{"formula": "WC-type vanadium nitride", "sg": "P-6m2, #187", "case": "C at the N position, 25% C", "xc": "DFT (PBE)", "remark": "doubtful", "DOS within ~0.4 eV of EF [states/eV per atom]": 0.481}
{"formula": "HfZr2TiN4", "sg": "P2/m", "case": "W substituting for Zr (site 2 of 2), 1 in 8", "xc": "r2SCAN+rVV10", "DOS within ~0.4 eV of EF [states/eV per atom]": 0.347}
{"formula": "monoclinic ordered TiGe0.25Si1.75", "sg": "C2, #5", "case": "neutral Ti-site vacancy (site 3 of 3), 24-atom cell", "xc": "DFT (PBE)", "DOS within ~0.4 eV of EF [states/eV per atom]": 0.447}
{"formula": "trigonal HfZr2N3", "sg": "P-3m1, #164", "case": "Sn at the Hf position, 1 in 4", "xc": "DFT (r2SCAN)", "DOS within ~0.4 eV of EF [states/eV per atom]": 0.317}
{"formula": "orthorhombic Si6C5Ge", "sg": "Pmm2, #25", "case": "Ga at the Si position (site 2 of 4), 4.17% Ga", "xc": "DFT (PBEsol)", "DOS within ~0.4 eV of EF [states/eV per atom]": 0.057}
{"formula": "CrAs", "sg": "Pnma", "case": "(010) surface, 5.4 Å film", "xc": "DFT (r2SCAN)", "DOS within ~0.4 eV of EF [states/eV per atom]": 0.392, "spin polarization near the Fermi level [%]": 73.63, "largest local spin magnetic moment μ_spin [Bohr magnetons]": 3.480}
{"formula": "CdGa2", "sg": "P-3m1", "xc": "DFT (PBEsol)", "remark": "doubtful", "DOS within ~0.4 eV of EF [states/eV per atom]": 0.346}
{"formula": "monoclinic HfTi2N3", "sg": "P2/m, #10", "xc": "r2SCAN+SOC", "DOS within ~0.4 eV of EF [states/eV per atom]": 0.402}
{"formula": "orthorhombic ordered TiSe0.5S0.5", "sg": "Imm2, #44", "case": "neutral S-site vacancy, 32-atom cell", "xc": "rev-vdW-DF2", "DOS within ~0.4 eV of EF [states/eV per atom]": 0.519}
{"formula": "hexagonal MoVS4", "sg": "P-6m2, #187", "case": "As at the S position (next to 3 Mo), 25% As", "xc": "PBE+D3(BJ)", "DOS within ~0.4 eV of EF [states/eV per atom]": 0.710}
{"formula": "tetragonal ZnPb", "sg": "P4/mmm, #123", "xc": "DFT (PBEsol)", "remark": "doubtful: the k-mesh, or the interpolation on it, may be too coarse", "DOS within ~0.4 eV of EF [states/eV per atom]": 0.436}
{"formula": "W5Ge2Si8", "sg": "C2/m", "xc": "DFT (PBE)", "DOS within ~0.4 eV of EF [states/eV per atom]": 0.169}
{"formula": "Ti5CP4", "sg": "C2/m", "case": "neutral Ti vacancy (site 3 of 3), 30-atom cell", "xc": "optB88-vdW", "DOS within ~0.4 eV of EF [states/eV per atom]": 0.474}
{"formula": "α-nickel(II) sulfide", "case": "Au at the Ni position, 16.7% Au", "xc": "DFT (PBEsol)", "DOS within ~0.4 eV of EF [states/eV per atom]": 0.689}
{"formula": "orthorhombic Ta2TiMoS8", "sg": "Pmm2, #25", "case": "neutral Mo antisite on the Ta site (site 2 of 2), 24-atom cell", "xc": "r2SCAN+rVV10", "DOS within ~0.4 eV of EF [states/eV per atom]": 0.543}
{"formula": "Ti2NbAlC2", "sg": "P3m1", "case": "neutral Ti vacancy (site 1 of 4), 48-atom cell", "xc": "DFT (PBE)", "remark": "doubtful: the average over energy may be far from the value at the Fermi level itself, and can even change the other way", "DOS within ~0.4 eV of EF [states/eV per atom]": 0.393}
{"formula": "orthorhombic SnGe2WO8", "sg": "Cmm2, #35", "xc": "DFT (PBEsol)", "DOS within ~0.4 eV of EF [states/eV per atom]": 0.237}
{"formula": "TiPd2Zn", "sg": "P4/mmm", "xc": "DFT (PBEsol)", "DOS within ~0.4 eV of EF [states/eV per atom]": 0.853}
{"formula": "tetragonal YCoGa5", "sg": "P4/mmm, #123", "case": "neutral Co-site vacancy, 28-atom cell", "xc": "DFT (r2SCAN)", "DOS within ~0.4 eV of EF [states/eV per atom]": 0.370}
{"formula": "trigonal ordered PdTeSe0.5S0.5", "sg": "P3m1, #156", "xc": "r2SCAN+rVV10", "DOS within ~0.4 eV of EF [states/eV per atom]": 0.436}
{"formula": "trigonal PtSeTe", "sg": "P3m1, #156", "xc": "DFT (PBE)", "remark": "doubtful", "DOS within ~0.4 eV of EF [states/eV per atom]": 0.323}
{"formula": "alpha-tin monoxide", "sg": "P4/nmm, #129", "xc": "r2SCAN+rVV10", "DOS within ~0.4 eV of EF [states/eV per atom]": 0.044, "G_VRH [GPa]": 30.17, "aggregate Young's modulus Y (VRH) [GPa]": 73.54, "c11 [GPa]": 105.7, "c12 [GPa]": 91.08, "c13 [GPa]": 12.31}
{"formula": "trigonal Bi2Se", "sg": "P-3m1, #164", "xc": "DFT (r2SCAN)", "remark": "doubtful", "DOS within ~0.4 eV of EF [states/eV per atom]": 0.540}
{"formula": "tetragonal ordered Co2Hf0.5Zr0.5Si2", "sg": "P4/mmm, #123", "case": "Al at the Co position, 12.5% Al", "xc": "PW91", "DOS within ~0.4 eV of EF [states/eV per atom]": 0.548}